Simulation summary

crystal & symmetry & case & theory & remark & electron effective mass [m0] & experiment \\
\hline
Si & C2/m & +2.4% uniaxial strain along [100] & DFT (PBE) & doubtful & 0.31 & unstrained Si (phase not stated): electron mass = 0.19 m_e (lowest value of the anisotropic mass) \\
Cd4Te3Se & P-43m & - & DFT (PBEsol) & - & 0.05 & - \\
AlSc2In2N5 & R3m & - & DFT (PBE) & - & 0.59 & - \\
barium iron hafnium oxide (BaFe$_2$HfO$_6$) & R3, #146 & -2.4% biaxial strain in the (0001) plane & DFT (PBEsol) & doubtful & 5.44 & - \\
rubidium lithium lutetium chloride (Rb$_2$LiLuCl$_6$) & R$\bar{3}$m, #166 & - & DFT (LDA) & - & 0.84 & - \\
PbCu$_2$GeS$_4$ & I$\bar{4}$, #82 & - & WC & - & 0.45 & - \\
AlGaS3 & R3c & - & DFT (PBE) & - & 0.15 & - \\
monoclinic HfO$_2$ & - & -4.5% biaxial strain in the (010) plane, other dimensions held & DFT (PBE) & - & 1.19 & - \\
lutetium indium nitride (Lu$_2$InN$_3$) & Immm, #71 & - & SCAN & - & 0.39 & - \\
sodium strontium yttrium selenide (Na$_3$SrYSe$_4$) & P$\bar{4}$3m, #215 & on the lattice of Na3CaYSe4 & DFT (PBE) & - & 0.36 & - \\
Sn$_2$HfSiO$_8$ & Pm, #6 & - & DFT (r2SCAN) & - & 0.35 & - \\
1T-SnSSe & - & +0.5% biaxial strain in the (0001) plane & PBE+D3(BJ) & - & 0.32 & - \\
nickel hafnium tin oxide (Ni$_2$HfSnO$_6$) & R3, #146 & - & RPBE & doubtful & 2.57 & - \\
Na4SnO3 & Cc & - & DFT (r2SCAN) & - & 1.35 & - \\
ordered W$_{0.25}$Mo$_{0.75}$STe & Pm, #6 & +3% biaxial strain in the (001) plane, other dimensions held & MS2 & - & 0.70 & - \\
quartz (SiO$_2$) & P3$_1$21, #152 & -1.2% biaxial strain in the (0001) plane & DFT (r2SCAN) & - & 0.49 & SiO2 (amorphous): electron mass = 0.5 m_e (film, tunnelling effective mass, thermally grown thin oxide, Fowler-Nordheim tunnelling) \\
ordered Ba$_{0.5}$Sr$_{0.5}$ZrO$_3$ & Fm$\bar{3}$m, #225 & - & WC & - & 0.47 & - \\
MgGeN$_2$ & R3m, #160 & - & PBE+D3(BJ) & doubtful: the gap is so narrow that the bands may be inverted & 0.11 & - \\
tetragonal perovskite TiPbO$_3$ & - & at 8 GPa & DFT (r2SCAN) & doubtful & 0.74 & - \\
TiBaS$_2$H$_2$ & Pmm2, #25 & on the lattice of BaTiSe2H2 & DFT (PBE) & - & 0.98 & - \\
hexagonal perovskite MgCsCl$_3$ & - & +1.5% uniaxial strain along [0001], other dimensions held & DFT (PBEsol) & - & 0.38 & - \\
magnesium aluminum zirconium oxide (MgAl$_2$ZrO$_6$) & Imm2, #44 & - & DFT (PBEsol) & doubtful & 2.09 & - \\
Al4GeSiS10 & Pmn21 & - & DFT (PBE) & - & 0.40 & - \\
CsAlSeTe & Fmmm & -1.5% uniaxial strain along [010] & DFT (PBE) & - & 0.45 & - \\